Simulation summary

α-cristobalite SiO2(101) with 4.9 single silanols per nm², etch step (*O)SiF3 + MeOH(g) → *OH + SiF3(OCH3)(g) (MeOH breaking the last Si-O back bond; once the site has reacted with 2 HF), 1.63 nm² cell / HSE06-D3(BJ)//r2SCAN+rVV10 / calculated band gap of the thin slab before the reaction step, including surface states: 7.73 eV / highest occupied level of the slab relative to the vacuum level before reaction: -9.20 eV / slab conduction band minimum (CBM) including surface states, relative to vacuum, before reaction: -1.47 eV / calculated electronic band gap of the thin slab model at the end of the step, including surface states, with any evolved gas removed: 7.50 eV / highest occupied energy level of the slab relative to vacuum after the reaction step and removal of any gaseous product: -8.89 eV / E_LUMO of the reacted slab (E_vac = 0, any gas product removed): -1.39 eV
clean 2×1-reconstructed Si(001), reaction AsH2C(CH3)3(g) → AsHC(CH3)3* + H* (dissociative adsorption) at facing atoms of two dimer rows (bare Si and bare Si), 2.36 nm² supercell / HSE06-D3(BJ)//r2SCAN+rVV10 (remark: its k-points omit Γ, so the gap may be too wide) / calculated thin-slab band gap including surface states before the reaction: 0.94 eV / highest occupied level of the slab relative to the vacuum level before the reaction: -5.50 eV / lowest unoccupied orbital energy of the unreacted slab on the vacuum scale: -4.56 eV
amorphous Si3N4 with 4.3 NH2 and 4.3 NH per nm², etch step (*N)3Si(NH2) + HF(g) → (*N)3SiF + NH3(g) (HF replacing NH2), at the Si that starts bonded to N at 1.72, N at 1.75, N at 1.77 and N at 1.77 Å, whose 1.72 Å bond breaks, 1.16 nm² cell / HSE06-D3(BJ)//r2SCAN+rVV10 (remark: its edge-sharing tetrahedra may be unusually reactive; one patch of a glass that a learned potential made; one site of one small amorphous model; the surface is metastable, as it has a lower form) / calculated electronic band gap of the thin slab model at the end of the step, including surface states, with any evolved gas removed: 4.51 eV / highest occupied energy level of the slab relative to vacuum after the reaction step and removal of any gaseous product: -5.37 eV / E_LUMO of the reacted slab (E_vac = 0, any gas product removed): -0.85 eV